crystal, symmetry, case, theory, remark, result
O-precovered Ru(0001) (9.8 O per nm²) with adsorbed CH₃CH₂O, -, supercell area of 1.02 nm², rev-vdW-DF2, -, net QTAIM charge on the adsorbate -0.33 e; work-function difference between the surface with and without the adsorbate -0.93 eV; ω_max of the adsorbate (harmonic) 3038 cm^-1
pristine cobalt (0001) substrate, -, "C atom (in CO; bonded to O, and to Co of the surface) of the adsorbed product of the step CCTBA → CO* + C11H10Co2O5* (CCTBA dissociates at its Co-C bond), at a coverage of 1.19/nm²", PBEsol ΔSCF on r²SCAN+rVV10 geometries, "its lab check passed, but had no case like this; the product may have lower forms", "EB(C 1s) (EF = 0, calibrated to one experimental line) 285.77 eV"
amorphous-phase WO₃, -, "reaction W-O + HCl → W-Cl + H-O of one molecule with one W-O bond, 3-bond average, typical sites", r²SCAN+rVV10, "barely checked against measurements; a learned potential made the glass; its cells are open ones, with large voids; probably about 0.2 eV too low, to judge by coupled cluster on molecules; the search is unsure in glasses with a metal; at some sites the attacked bond doesn't fully break", reaction barrier measured from the free molecule and the empty glass 0.52 eV
amorphous-phase Ga₂O₃, -, "reaction Ga-O + HCl → Ga-Cl + H-O of one molecule with one Ga-O bond, one site selected for a low-lying transition state and product, d(Ga–O) = 1.79 Å, ∠Ga–O–Ga = 103°, attacked Ga with 4 O neighbors, leaving O with 2 Ga", PBE0-D3(BJ) on r²SCAN+rVV10 geometries, a learned potential made the glass; the molecule falls apart with no barrier; the attacked bond doesn't fully break, computed Eg(Γ) of the product cell 4.37 eV
amorphous oxide of In and Zn in the atomic ratio 1:2, -, "Zn atom (bonded to 4 O; 2.51 Å from the defect) at interstitial H (charge +1; as a hydroxyl; nearest metals Zn at 2.4 Å, Zn at 2.5 Å, Zn at 2.5 Å, In at 2.6 Å and Zn at 2.6 Å)", r²SCAN, such values missed their lab check; a learned potential made the glass, zinc-67 quadrupolar coupling C_Q -20.2 MHz; EFG asymmetry parameter η 0.32
RuSi, Pm3̄m, interstitial Mn diffusion, PBEsol on r²SCAN geometries, not checked against measurements, "Em (3D) 0.16 eV; highest saddle-point energy along the Mn diffusion path relative to bulk Mn 6.25 eV; relative energy of the true interstitial configuration, referenced to the most stable configuration with the atom on a host site 0.00 eV; activation energy for migration as a true interstitial, with no stop on a host atom's site 0.16 eV"
"isolated Y atom dissolved in a-SiOC (9% C, no H)", -, "q = +1, mean over supercells", HSE06 on r²SCAN geometries, not checked against measurements; the glass is a bond-switching model; charge or spin leaves the guest in some cells; an electronic state is unsure; a lower path may be missing, "Em (10 Å, from lowest-energy site) 3.62 eV"
shorted capacitor of wurtzite Al0.67Sc0.33N (0001) on Al(111) and under Ru(0001), -, "8 cation planes thick, ordered alloy with zigzag chains of the rarer cation, fcc Al and hcp Ru strained to fit the film, abrupt single-domain model, at the top electrode", LDA on r²SCAN+rVV10 geometries, the same calculation in r2SCAN+rVV10 missed its lab check; an electrode reconstructed; includes any change in the interface's bonding, ferroelectric modulation of the electron barrier height (polarisation away from minus towards the electrode) -0.49 eV